Relaxed structures from a DFT study of an ordered monolayer of the thiol C11H24S (R-SH → RS* + ½ H2, R = undecyl) on bare RuAl(110)

They can include metastable forms, forms that only their symmetry keeps from distorting, and reference structures, such as a clean host or a free molecule. Many lattices were held, and may come from another functional. Learned potentials proposed many of the starting structures, and made any amorphous part.

A slab (12 Al, 22 C, 46 H, 12 Ru and 2 S atoms), relaxed in rev-vdW-DF2 with the first 12 atoms held:
94
Lattice="-5.9535 4.2098 0 -2.9768 -4.2098 0 0 0 42" pbc="T T F"
Ru -2.977 -2.105 1
Al -7.442 0 1
Al -4.465 0 1
Al -1.488 0 1
Ru -5.954 2.105 1
Ru -2.977 2.105 1
Al -4.465 -2.105 3.105
Al -1.488 -2.105 3.105
Ru -5.954 0 3.105
Ru -2.977 0 3.105
Ru 0 0 3.105
Al -4.465 2.105 3.105
Ru -5.952 -2.1 5.206
Ru -2.976 -2.109 5.21
Al -7.456 -0.011 5.244
Al -4.459 0.004 5.175
Al -1.482 0.008 5.249
Ru -5.957 2.107 5.217
Al -7.453 2.084 7.237
Al -4.441 -2.048 7.291
Al -4.482 2.028 7.288
Ru -5.986 -0.041 7.375
Ru -2.939 0.008 7.384
Ru -5.975 4.161 7.703
S -7.195 -0.031 9.31
S -1.751 0.204 9.367
H -2.614 -1.989 9.999
H -4.879 1.978 10.162
C -4.222 2.787 10.531
H -6.168 -1.812 10.583
C -2.132 -1.174 10.558
H -1.178 -1.547 10.963
H -3.989 -0.291 11.214
C -3.047 -0.659 11.665
H -5.632 3.946 11.672
C -7.682 -0.839 11.853
H -3.894 -2.571 12.216
H -6.945 -0.1 12.219
H -2.577 0.211 12.164
H -5.593 1.513 12.507
C -3.355 -1.741 12.71
C -4.971 2.324 12.932
H -2.406 -2.173 13.085
H -4.023 1.847 13.244
H -5.136 -0.814 13.524
H -0.666 -0.803 13.804
C -4.174 -1.217 13.892
C -5.682 2.925 14.142
H -3.644 -0.356 14.346
H -2.024 1.099 14.548
H -8.042 -0.469 14.567
H -6.583 1.075 14.793
C -4.444 -2.258 14.981
C -6.002 1.909 15.233
H -3.483 -2.678 15.337
H -5.064 1.457 15.608
H -6.177 -1.26 15.81
H -1.77 -1.256 16.017
C -5.222 -1.689 16.17
C -6.783 2.512 16.397
H -4.658 -0.838 16.598
H -6.209 3.356 16.826
H -3.104 0.656 16.862
H -7.674 0.662 17.073
C -2.532 1.509 17.28
C -7.099 1.507 17.501
H -1.58 1.08 17.646
H -6.155 1.065 17.876
H -4.256 2.543 18.083
H -2.873 -1.672 18.297
C -3.305 2.114 18.453
C -1.921 -2.098 18.668
H -5.708 -1.24 18.86
H -1.352 -1.241 19.079
H -4.178 0.274 19.19
H -8.735 0.261 19.382
C -3.599 1.131 19.586
C -2.204 -3.095 19.788
H -2.651 0.703 19.962
H -7.203 0.685 20.146
H -5.324 2.174 20.364
H -3.925 -2.081 20.613
C -4.367 1.77 20.744
C -2.961 -2.488 20.969
H -3.801 2.645 21.113
H -2.395 -1.62 21.354
H -5.201 -0.07 21.572
H -0.794 -0.149 21.75
C -4.634 0.814 21.906
C -3.202 -3.482 22.104
H -3.691 0.452 22.348
H -8.202 0.356 22.515
H -5.214 1.303 22.705
H -3.77 -3.026 22.93

A slab (12 Al, 22 C, 46 H, 12 Ru and 2 S atoms), relaxed in rev-vdW-DF2 with the first 12 atoms held:
94
Lattice="-5.9535 4.2098 0 -2.9768 -4.2098 0 0 0 42" pbc="T T F"
Ru -2.977 -2.105 1
Al -7.442 0 1
Al -4.465 0 1
Al -1.488 0 1
Ru -5.954 2.105 1
Ru -2.977 2.105 1
Al -4.465 -2.105 3.105
Al -1.488 -2.105 3.105
Ru -5.954 0 3.105
Ru -2.977 0 3.105
Ru 0 0 3.105
Al -4.465 2.105 3.105
Ru -2.978 -2.106 5.19
Al -7.417 0.009 5.246
Al -4.489 -0.008 5.244
Al -1.49 -0.001 5.197
Ru -5.946 2.114 5.214
Ru -2.982 2.097 5.217
Al -4.501 -2.252 7.262
Al -1.457 -1.969 7.254
Al -4.46 2.107 7.268
Ru -8.837 0.038 7.371
Ru -3.078 -0.046 7.373
Ru -5.956 0.014 7.704
S -4.278 -0.664 9.28
S -7.645 0.608 9.3
H -5.474 2.731 10.151
H -3.147 1.135 10.38
C -7.855 -0.673 10.609
C -3.92 0.435 10.734
H -6.844 -1.05 10.828
H -4.848 0.986 10.939
H -0.581 0.292 11.615
H -2.748 -1.134 11.667
C -8.529 -0.149 11.868
C -3.47 -0.349 11.961
H -5.072 -1.79 12.222
H -7.92 0.658 12.317
H -6.373 2.142 12.407
H -2.914 0.355 12.61
C -4.622 -0.945 12.775
H -5.419 -0.181 12.878
C -5.713 2.906 12.863
H -4.73 2.414 13.001
H -3.441 -2.203 14.091
H -1.298 -0.446 14.134
C -4.195 -1.397 14.172
C -6.262 3.28 14.238
H -2.885 1.487 14.578
H -3.685 -0.554 14.678
H -8.577 -0.181 14.713
H -7.027 1.305 14.656
C -5.353 -1.863 15.056
H -6.112 -1.058 15.118
C -6.38 2.057 15.148
H -5.385 1.58 15.246
H -4.137 -3.044 16.402
H -1.976 -1.375 16.443
C -4.912 -2.255 16.466
C -6.933 2.363 16.537
H -4.42 -1.387 16.947
H -7.679 0.373 16.927
H -3.575 0.608 16.878
H -6.287 3.113 17.034
C -7.039 1.126 17.427
C -3.077 1.471 17.36
H -3.847 2.263 17.437
H -6.041 0.657 17.526
H -2.647 -2.319 18.713
H -1.832 0.29 18.677
C -2.614 1.071 18.762
C -7.6 1.427 18.816
H -5.101 -2.272 19.245
H -4.241 -0.291 19.17
H -5.352 3.642 19.217
H -6.964 2.186 19.309
C -7.701 0.197 19.716
C -3.737 0.563 19.665
H -6.699 -0.26 19.829
H -4.51 1.349 19.773
H -2.482 -0.657 20.926
H -3.33 -3.256 20.974
C -3.251 0.126 21.048
C -8.284 0.501 21.097
H -4.898 -1.234 21.473
H -2.745 0.975 21.543
H -6.019 2.696 21.514
H -7.663 1.268 21.596
C -4.372 -0.39 21.947
C -5.406 3.478 21.992
H -5.119 0.396 22.146
H -4.411 3.045 22.186
H -3.985 -0.741 22.917
H -5.867 3.714 22.964

A slab (12 Al, 22 C, 46 H, 12 Ru and 2 S atoms), relaxed in rev-vdW-DF2 with the first 12 atoms held:
94
Lattice="-5.9535 4.2098 0 -2.9768 -4.2098 0 0 0 42" pbc="T T F"
Ru -2.977 -2.105 1
Al -7.442 0 1
Al -4.465 0 1
Al -1.488 0 1
Ru -5.954 2.105 1
Ru -2.977 2.105 1
Al -4.465 -2.105 3.105
Al -1.488 -2.105 3.105
Ru -5.954 0 3.105
Ru -2.977 0 3.105
Ru 0 0 3.105
Al -4.465 2.105 3.105
Ru -2.982 -2.101 5.216
Al -7.431 -0.002 5.183
Al -4.465 0.009 5.247
Al -1.502 -0.009 5.234
Ru -5.957 2.108 5.207
Ru -2.973 2.094 5.215
Al -4.468 -2.092 7.252
Al -7.464 2.021 7.298
Al -4.444 2.189 7.266
Ru -5.897 0.03 7.405
Ru -0.046 0.009 7.355
Ru -2.998 0.039 7.687
S -1.287 -0.374 9.215
S -4.686 0.042 9.402
H -4.153 2.37 9.945
H -5.875 1.969 10.135
C -4.854 1.627 10.368
H -4.735 -2.809 10.859
C -1.239 0.428 10.899
H -3.146 -3.607 11.109
H -1.42 -1.579 11.635
H -2.94 -0.704 11.569
C -1.874 -0.592 11.841
C -4.677 1.512 11.876
H -3.621 1.33 12.135
H -6.61 0.588 12.23
H -5.257 -0.542 12.276
H -4.909 2.515 12.289
C -5.562 0.479 12.576
C -1.752 -0.323 13.343
H -0.684 -0.304 13.638
H -2.155 0.675 13.602
H -2.105 -2.398 13.831
H -3.558 -1.407 13.816
C -2.497 -1.406 14.129
C -5.501 0.617 14.098
H -4.445 0.583 14.427
H -5.864 1.621 14.389
H -7.357 -0.413 14.539
H -5.932 -1.453 14.561
C -6.294 -0.447 14.853
C -2.421 -1.275 15.648
H -4.263 -2.338 16.044
H -1.361 -1.301 15.972
H -2.802 -0.281 15.958
H -2.829 -3.361 16.052
C -3.206 -2.37 16.371
C -6.209 -0.301 16.372
H -5.148 -0.322 16.685
H -6.584 0.697 16.668
H -3.631 1.831 16.825
H -5.069 2.851 16.816
C -4.006 2.829 17.128
C -3.143 -2.271 17.895
H -2.085 -2.305 18.222
H -3.52 -1.28 18.215
H -0.577 -0.149 18.281
H -2.011 0.873 18.273
C -3.932 -3.371 18.605
C -6.895 -1.244 18.647
H -7.272 -0.249 18.949
H -5.834 -1.265 18.957
H -4.313 0.884 19.093
H -5.752 1.902 19.088
C -4.689 1.881 19.399
C -3.88 -3.286 20.131
H -2.824 -3.32 20.467
H -4.264 -2.301 20.461
H -1.308 -1.169 20.482
H -2.743 -0.152 20.478
C -1.693 -0.19 20.82
C -4.599 2.014 20.92
H -3.538 1.992 21.224
H -4.974 3.008 21.22
H -4.994 -0.077 21.408
H -6.443 0.95 21.405
C -5.371 0.927 21.666
C -1.647 -0.117 22.345
H -0.61 -0.187 22.716
H -2.063 0.837 22.712
H -2.223 -0.934 22.807
H -5.29 1.045 22.758

A slab (8 Al, 11 C, 23 H, 8 Ru and 1 S atoms), relaxed in rev-vdW-DF2 with the first 8 atoms held:
51
Lattice="-2.9768 4.2098 0 -2.9768 -4.2098 0 0 0 42" pbc="T T F"
Ru -2.977 -2.105 1
Al -4.465 0 1
Al -1.488 0 1
Ru -2.977 2.105 1
Al -1.488 -2.105 3.105
Ru -2.977 0 3.105
Ru 0 0 3.105
Al -1.488 2.105 3.105
Ru -2.971 -2.102 5.205
Al -1.491 0.005 5.169
Ru -2.981 2.11 5.205
Al -4.462 0.002 5.271
Al -1.485 -2.1 7.291
Al -1.489 2.082 7.255
Ru -2.938 -0.027 7.444
Ru -0.034 -0.017 7.431
S -4.467 0.057 9.204
H -1.521 1.878 9.77
H -3.777 3.006 10.348
C -4.612 -1.4 10.359
H -3.75 -1.319 11.045
C -2.968 2.858 11.092
H -3.154 1.867 11.547
H -2.783 -3.5 11.731
H -2.188 0.085 12.047
C -3.042 3.937 12.171
C -1.445 -0.189 12.82
H -5.255 -0.474 12.947
H -1.747 -1.191 13.184
H -4.155 -2.408 13.626
H -3.618 1.274 13.832
C -1.511 0.805 13.978
C -2.902 0.923 14.6
H -0.785 0.504 14.758
H -3.256 -0.082 14.903
H -2.57 2.856 15.518
H -2.06 -1.808 15.632
C -2.951 1.857 15.808
C -4.351 1.999 16.402
H -2.257 1.484 16.586
H -4.744 0.995 16.658
H -1.033 -0.318 17.396
H -3.505 -0.757 17.456
C -1.428 -1.323 17.644
C -2.836 -1.186 18.225
H -3.235 -2.195 18.445
H -3.728 2.478 18.418
H -2.472 0.676 19.302
C -2.883 -0.33 19.49
H -3.913 -0.207 19.861
H -2.287 -0.784 20.298

A slab (8 Al, 11 C, 23 H, 8 Ru and 1 S atoms), relaxed in rev-vdW-DF2 with the first 8 atoms held:
51
Lattice="5.9535 0 0 0 4.2098 0 0 0 42" pbc="T T F"
Al 1.488 0 1
Al 4.465 0 1
Ru 0 2.105 1
Ru 2.977 2.105 1
Ru 0 0 3.105
Ru 2.977 0 3.105
Al 1.488 2.105 3.105
Al 4.465 2.105 3.105
Ru 2.988 2.092 5.21
Ru 5.942 2.093 5.211
Al 1.487 4.199 5.242
Al 4.467 4.196 5.18
Al 1.487 2.113 7.207
Ru 2.988 0.028 7.423
Ru 5.942 0.026 7.44
Al 4.468 2.123 7.374
S 1.501 4.129 9.178
H 3.418 2.074 10.242
H 0.944 1.96 10.415
C 1.555 1.07 10.635
H 3.603 0.499 11.017
C 2.985 1.417 11.019
H 1.05 0.487 11.427
H 4.948 3.121 12.013
C 3.078 2.095 12.387
H 2.46 3.014 12.396
H 5.133 1.523 12.742
C 4.516 2.442 12.775
H 2.641 1.43 13.16
H 0.537 4.132 13.824
C 4.628 3.078 14.16
H 4.003 3.991 14.2
H 0.736 2.515 14.508
C 0.108 3.425 14.563
H 4.197 2.386 14.912
H 2.07 0.887 15.635
H 5.54 0.731 16.018
C 0.216 4.032 15.962
H 2.278 3.472 16.294
C 1.648 0.169 16.367
H 5.742 3.324 16.7
H 3.609 1.831 17.419
C 1.769 0.757 17.773
H 1.137 1.664 17.851
H 3.837 0.202 18.06
C 3.208 1.107 18.155
H 1.356 0.038 18.508
C 3.343 1.679 19.565
H 2.73 2.587 19.686
H 4.386 1.945 19.797
H 3.008 0.951 20.322

A slab (8 Al, 11 C, 23 H, 8 Ru and 1 S atoms), relaxed in rev-vdW-DF2 with the first 8 atoms held:
51
Lattice="5.9535 0 0 0 4.2098 0 0 0 42" pbc="T T F"
Al 1.488 0 1
Al 4.465 0 1
Ru 0 2.105 1
Ru 2.977 2.105 1
Ru 0 0 3.105
Ru 2.977 0 3.105
Al 1.488 2.105 3.105
Al 4.465 2.105 3.105
Ru 0.013 2.097 5.212
Ru 2.963 2.097 5.211
Al 1.487 4.2 5.179
Al 4.465 4.205 5.242
Al 4.464 2.133 7.201
Ru 0.016 0.039 7.43
Ru 2.96 0.036 7.432
Al 1.489 2.135 7.383
S 4.464 0.037 9.172
H 3.662 2.022 10.325
C 4.462 1.296 10.534
H 5.438 1.807 10.487
H 2.456 3.675 11.363
C 4.245 0.599 11.873
H 4.92 3.936 11.953
C 2.8 0.172 12.143
H 2.138 1.057 12.056
H 4.563 1.3 12.67
H 0.812 2.666 13.155
C 2.647 3.757 13.531
H 3.292 2.861 13.601
H 0.571 0.066 13.846
C 1.215 3.378 13.904
H 3.039 0.255 14.288
H 5.216 1.679 14.984
C 1.108 2.767 15.302
H 1.748 1.866 15.36
H 4.992 3.303 15.646
C 5.634 2.404 15.711
H 1.526 3.481 16.04
H 3.713 0.694 16.823
C 5.543 1.814 17.119
H 0.239 0.921 17.185
C 4.121 1.438 17.537
H 3.465 2.326 17.453
H 0.003 2.542 17.845
H 2.199 3.938 18.662
C 4.033 0.874 18.956
H 4.702 4.208 19.04
H 1.937 1.351 19.338
C 2.611 0.48 19.357
H 4.425 1.624 19.669
H 2.578 0.051 20.371

A slab (20 Al, 22 C, 46 H, 20 Ru and 2 S atoms), relaxed in rev-vdW-DF2 with the first 20 atoms held:
110
Lattice="-8.9303 8.4196 0 -2.9768 -4.2098 0 0 0 42" pbc="T T F"
Ru -2.977 -2.105 1
Al -4.465 0 1
Al -1.488 0 1
Ru -8.93 2.105 1
Ru -5.954 2.105 1
Ru -2.977 2.105 1
Al -10.419 4.21 1
Al -7.442 4.21 1
Al -4.465 4.21 1
Ru -8.93 6.315 1
Al -4.465 -2.105 3.105
Al -1.488 -2.105 3.105
Ru -5.954 0 3.105
Ru -2.977 0 3.105
Ru 0 0 3.105
Al -7.442 2.105 3.105
Al -4.465 2.105 3.105
Ru -8.93 4.21 3.105
Ru -5.954 4.21 3.105
Al -7.442 6.315 3.105
Ru -2.98 -2.098 5.208
Al -1.484 -0.011 5.191
Ru -8.925 2.11 5.205
Ru -5.956 2.099 5.219
Ru -2.973 2.093 5.21
Al -10.429 4.21 5.181
Al -4.467 4.205 5.167
Ru -8.935 6.296 5.2
Al -4.47 -0.006 5.273
Al -7.429 4.21 5.263
Al -4.474 -2.149 7.295
Al -1.495 -2.093 7.334
Al -7.431 2.118 7.295
Al -4.468 2.123 7.277
Ru -11.903 4.209 7.286
Al -7.429 6.365 7.253
Ru -8.924 4.242 7.423
Ru -6.001 0.013 7.454
Ru -2.985 0.01 7.452
Ru -5.898 4.256 7.452
S -4.481 -0.082 9.234
S -7.436 4.202 9.214
H -7.482 6.59 9.806
H -4.398 2.286 9.863
H -9.815 5.601 10.002
H -6.727 1.456 10.327
C -4.586 1.344 10.417
C -7.701 5.651 10.355
C -9.13 5.617 10.873
H -3.753 1.19 11.127
C -5.942 1.361 11.102
H -6.955 5.536 11.161
H -9.349 7.745 11.239
H -2.69 -1.684 11.323
H -9.305 4.664 11.407
H -6.122 0.391 11.605
H -5.841 3.462 11.619
H -8.209 2.693 11.83
C -9.507 6.79 11.779
C -6.087 2.502 12.114
C -2.038 -1.745 12.218
H -2.205 -2.754 12.646
C -7.507 2.557 12.676
H -8.849 6.813 12.669
H -4.589 -0.83 12.785
H -2.347 0.317 12.824
H -5.357 2.378 12.937
H -7.758 1.574 13.124
C -2.48 -0.702 13.242
H -7.542 4.645 13.273
H -9.89 3.703 13.391
C -3.932 -0.902 13.675
C -7.755 3.652 13.714
H -4.056 -1.936 14.053
H -1.821 -0.752 14.132
H -6.505 -0.061 14.225
C -9.188 3.617 14.244
H -4.271 1.119 14.379
H -7.046 3.534 14.555
C -4.41 0.081 14.741
H -9.382 2.623 14.692
H -9.371 5.7 14.818
H -2.721 -3.788 14.915
C -5.873 -0.132 15.133
C -9.523 4.7 15.268
H -6.003 -1.165 15.511
H -3.77 -0.012 15.64
H -5.486 4.918 15.622
H -6.249 1.889 15.809
C -10.959 4.577 15.779
H -8.819 4.638 16.121
C -6.385 0.855 16.181
H -11.102 3.57 16.218
H -2.259 -1.774 16.38
H -1.563 1.381 16.361
C -7.854 0.635 16.543
C -2.428 -2.783 16.805
H -5.009 3.811 16.913
H -5.766 0.778 17.096
H -8.255 2.665 17.235
C -3.886 -2.908 17.251
C -8.375 1.626 17.583
H -1.079 0.289 17.661
H -10.695 5.564 17.689
H -6.467 5.676 17.799
H -4.13 -0.838 17.899
C -4.292 -1.859 18.285
H -7.823 1.529 18.533
H -5.355 -1.949 18.561
H -3.697 -1.96 19.207

A slab (20 Al, 22 C, 46 H, 20 Ru and 2 S atoms), relaxed in rev-vdW-DF2 with the first 20 atoms held:
110
Lattice="-8.9303 8.4196 0 -2.9768 -4.2098 0 0 0 42" pbc="T T F"
Ru -2.977 -2.105 1
Al -4.465 0 1
Al -1.488 0 1
Ru -8.93 2.105 1
Ru -5.954 2.105 1
Ru -2.977 2.105 1
Al -10.419 4.21 1
Al -7.442 4.21 1
Al -4.465 4.21 1
Ru -8.93 6.315 1
Al -4.465 -2.105 3.105
Al -1.488 -2.105 3.105
Ru -5.954 0 3.105
Ru -2.977 0 3.105
Ru 0 0 3.105
Al -7.442 2.105 3.105
Al -4.465 2.105 3.105
Ru -8.93 4.21 3.105
Ru -5.954 4.21 3.105
Al -7.442 6.315 3.105
Ru -2.971 -2.096 5.21
Al -7.44 0 5.155
Al -1.485 -0.006 5.191
Ru -8.935 2.109 5.208
Ru -5.953 2.105 5.209
Ru -2.978 2.098 5.204
Al -10.419 4.218 5.195
Ru -8.932 6.308 5.216
Al -4.471 -0.004 5.265
Al -7.444 4.212 5.267
Al -4.485 -2.161 7.262
Ru -0.002 -0.001 7.291
Al -7.437 2.1 7.271
Al -4.475 2.102 7.283
Al -7.421 6.373 7.289
Al -1.49 -2.102 7.366
Ru -6.014 -0.03 7.427
Ru -5.9 4.228 7.413
Ru -3.002 -0.035 7.451
Ru -8.914 4.258 7.468
S -4.535 0.062 9.234
S -7.368 4.093 9.217
H -4.934 -2.281 9.791
H -2.419 -1.743 10.005
H -7.169 6.408 10.044
H -7.883 1.146 10.097
C -4.512 -1.429 10.359
C -7.011 5.407 10.491
C -3.113 -1.729 10.869
C -5.578 5.2 10.963
H -5.217 -1.18 11.173
H -3.101 -2.756 11.275
H -5.442 4.14 11.251
H -7.755 5.253 11.293
H -9.443 7.63 11.354
H -6.039 1.917 11.486
H -2.722 0.289 11.566
C -2.595 -0.752 11.921
H -8.291 2.949 11.86
C -8.105 1.888 12.115
C -1.125 -1.002 12.254
C -6.616 1.68 12.402
H -9.905 6.341 12.469
H -6.433 0.605 12.599
H -3.208 -0.838 12.841
H -10.465 4.117 12.774
H -4.029 2.556 12.898
H -8.699 1.677 13.026
H -3.809 -3.317 13.269
C -0.614 -0.18 13.435
H -6.282 3.574 13.398
C -6.084 2.499 13.574
C -11.028 3.845 13.69
C -4.589 2.291 13.818
H -7.839 6.982 13.861
H -4.391 1.215 13.987
H -8.454 4.749 14.196
H -4.969 -1.048 14.327
H -1.178 -0.459 14.347
H -6.644 2.239 14.494
H -10.719 5.733 14.7
H -7.22 -0.036 14.83
C -10.505 4.66 14.87
C -4.047 3.097 14.997
C -9.01 4.469 15.113
C -5.531 -1.326 15.241
H -8.801 3.393 15.268
H -2.358 1.805 15.396
H -6.42 5.321 15.607
H -2.936 -0.513 15.755
H -11.065 4.384 15.786
H -4.608 2.828 15.913
H -8.657 6.342 16.142
H -5.162 0.544 16.268
C -8.465 5.263 16.298
C -4.984 -0.537 16.43
C -6.969 5.038 16.525
C -3.494 -0.779 16.673
H -6.784 3.956 16.663
H -3.325 -1.861 16.826
H -9.021 4.987 17.215
H -5.553 -0.804 17.341
H -9.566 2.684 17.608
H -3.083 1.087 17.726
C -6.413 5.811 17.72
H -8.304 1.448 17.834
C -2.936 0.003 17.86
H -1.856 -0.176 17.992
H -6.898 5.492 18.657
H -3.441 -0.286 18.796

A slab (20 Al, 22 C, 46 H, 20 Ru and 2 S atoms), relaxed in rev-vdW-DF2 with the first 20 atoms held:
110
Lattice="2.9768 8.4196 0 -5.9535 4.2098 0 0 0 42" pbc="T T F"
Ru -2.977 2.105 1
Ru 0 2.105 1
Al -4.465 4.21 1
Al -1.488 4.21 1
Al 1.488 4.21 1
Ru -2.977 6.315 1
Ru 0 6.315 1
Al -1.488 8.42 1
Al 1.488 8.42 1
Ru -2.977 10.524 1
Ru 0 0 3.105
Al -1.488 2.105 3.105
Ru -2.977 4.21 3.105
Ru 0 4.21 3.105
Al -4.465 6.315 3.105
Al -1.488 6.315 3.105
Al 1.488 6.315 3.105
Ru -2.977 8.42 3.105
Ru 0 8.42 3.105
Al -1.488 10.524 3.105
Ru -2.968 2.121 5.198
Ru -0.003 2.107 5.207
Al -1.48 4.218 5.171
Ru -2.967 6.316 5.208
Ru -0.001 6.319 5.221
Al -1.487 8.42 5.197
Al 1.486 8.429 5.217
Ru -2.99 10.525 5.18
Al -4.464 4.211 5.254
Al 1.476 4.213 5.267
Al -4.455 6.287 7.224
Al -1.509 10.467 7.189
Al -1.455 2.04 7.317
Al 1.483 6.369 7.272
Ru -0.031 8.414 7.331
Ru -5.899 4.174 7.448
Ru -2.901 4.152 7.431
Al -1.511 6.325 7.35
Ru -3.025 8.404 7.43
Ru -0.048 4.183 7.467
S -4.36 3.873 9.206
S 1.453 4.407 9.234
H -0.13 9.4 9.199
H -4.7 6.315 10.037
H -2.48 10.306 10.005
H -2.301 7.148 10.321
C -0.423 9.674 10.263
C -1.501 10.738 10.268
H -1.356 2.004 10.44
C -4.428 7.271 10.516
H -0.903 8.756 10.643
H 1.515 7.892 10.832
C -2.127 1.517 11.068
C -3.041 7.217 11.142
H 0.741 3.319 11.249
H -1.571 11.171 11.275
H -3.018 5.098 11.545
H -2.844 8.169 11.674
C 1.363 8.621 11.655
H -5.438 4.744 11.818
H -0.679 6.009 11.813
H -2.35 2.223 11.891
C -2.824 6.039 12.095
H 0.561 8.198 12.29
C -0.337 0.304 12.483
H -3.158 10.777 12.6
C -1.4 6.011 12.656
H -3.553 6.078 12.927
H -1.285 3.88 12.98
H -0.412 1.156 13.185
H -3.86 3.4 13.167
H -1.212 6.946 13.222
H 1.03 4.828 13.335
C -3.04 11.651 13.273
C -1.125 4.81 13.56
H -1.452 9.455 13.855
C -1.66 11.605 13.924
H 2.135 7.316 14.047
C 0.284 4.791 14.154
H 0.388 2.652 14.434
H -1.869 4.787 14.381
H -2.173 1.976 14.451
C -1.352 10.272 14.6
H -4.553 4.002 14.667
H 0.444 5.712 14.75
H -3.252 7.782 14.815
C 0.549 3.569 15.034
H 0.224 8.064 15.197
C 0.038 10.213 15.229
H -2.116 10.069 15.374
C -3.999 7.738 15.632
H -0.47 0.592 15.827
H -0.199 3.533 15.848
H -3.917 5.591 15.877
C 0.33 8.887 15.93
H -2.834 2.621 15.957
H -1.594 6.479 16.225
H -3.834 8.646 16.243
C -3.737 6.497 16.487
C 1.715 8.832 16.572
H -0.442 8.708 16.699
H 1.909 7.852 17.039
C -2.32 6.436 17.057
H -2.21 4.272 17.302
H -4.471 6.456 17.315
H -1.158 1.183 17.354
H -2.136 7.339 17.669
C -2.063 5.187 17.899
H -1.034 5.167 18.292
H -2.752 5.136 18.757

A slab (20 Al, 22 C, 46 H, 20 Ru and 2 S atoms), relaxed in rev-vdW-DF2 with the first 20 atoms held:
110
Lattice="2.9768 8.4196 0 -5.9535 4.2098 0 0 0 42" pbc="T T F"
Ru -2.977 2.105 1
Ru 0 2.105 1
Al -4.465 4.21 1
Al -1.488 4.21 1
Al 1.488 4.21 1
Ru -2.977 6.315 1
Ru 0 6.315 1
Al -1.488 8.42 1
Al 1.488 8.42 1
Ru -2.977 10.524 1
Ru 0 0 3.105
Al -1.488 2.105 3.105
Ru -2.977 4.21 3.105
Ru 0 4.21 3.105
Al -4.465 6.315 3.105
Al -1.488 6.315 3.105
Al 1.488 6.315 3.105
Ru -2.977 8.42 3.105
Ru 0 8.42 3.105
Al -1.488 10.524 3.105
Ru -2.974 2.134 5.204
Ru -0.001 2.107 5.215
Ru -2.977 6.296 5.222
Ru -0.001 6.299 5.193
Al -4.453 8.418 5.205
Al -1.492 8.42 5.207
Al 1.482 8.421 5.182
Ru -2.98 10.533 5.19
Al -4.47 4.221 5.252
Al -1.49 4.208 5.257
Al -1.468 10.467 7.227
Al -1.477 2.062 7.297
Al -4.482 6.334 7.311
Al 1.477 6.304 7.303
Al -1.489 6.389 7.274
Ru -3.003 8.421 7.333
Ru 0.043 8.419 7.284
Ru -0.032 4.193 7.403
Ru -2.961 12.576 7.403
Ru -2.981 4.197 7.672
S -4.694 3.925 9.331
S -1.299 4.624 9.268
H -2.918 9.317 9.378
H -0.664 10.227 9.892
H -1.608 1.706 9.998
C -1.55 10.747 10.295
C -2.703 9.763 10.39
H -3.504 6.997 10.629
H 0.001 1.984 10.653
H -3.642 10.25 10.707
C -1.068 2.185 10.839
C -1.332 3.676 10.865
H -1.353 8.184 10.964
H -2.332 3.901 11.268
H 1.009 8.027 11.31
C -2.288 8.642 11.346
H -1.304 11.109 11.309
H -0.59 4.202 11.491
C -3.317 7.539 11.578
H -4.282 7.983 11.888
H -4.063 4.891 12.08
H 2.601 8.131 12.076
C -1.524 1.546 12.156
C 1.546 8.442 12.186
H -1.863 6.129 12.326
H -2.03 9.096 12.325
H -2.574 1.836 12.353
H 0.514 5.897 12.688
C -2.826 6.568 12.653
H -0.939 1.968 12.996
C -3.807 5.453 13.001
H -4.756 5.899 13.351
H 2.099 6.02 13.464
C 0.96 7.859 13.472
H -1.498 11.209 13.508
C 1.043 6.338 13.557
H -2.595 7.14 13.575
H -0.098 8.173 13.563
H -2.315 4.062 13.737
H 0.056 3.788 14.094
C -3.276 4.499 14.072
H 1.482 8.3 14.345
C -4.25 3.375 14.422
H -5.215 3.813 14.741
C 0.456 5.771 14.85
H -4.308 8.176 14.845
H -0.609 6.062 14.931
H -1.921 9.139 14.863
C 0.581 4.252 14.952
H -3.04 5.077 14.987
H -2.767 2.005 15.204
H -0.35 1.697 15.46
C -0.768 10.845 15.508
H 0.965 6.238 15.716
C -1.742 9.703 15.799
H -2.722 10.128 16.089
H -4.714 6.088 16.211
C 0.172 2.146 16.327
C 0.032 3.667 16.253
H -3.558 2.997 16.439
H -1.035 3.944 16.362
H -0.285 8.299 16.614
C -1.256 8.745 16.885
H -1.969 7.921 17.048
H 0.558 4.127 17.112
H -0.26 0.444 17.631
C -0.371 1.541 17.62
H -1.441 1.77 17.747
H -1.124 9.269 17.846
H 0.163 1.941 18.498
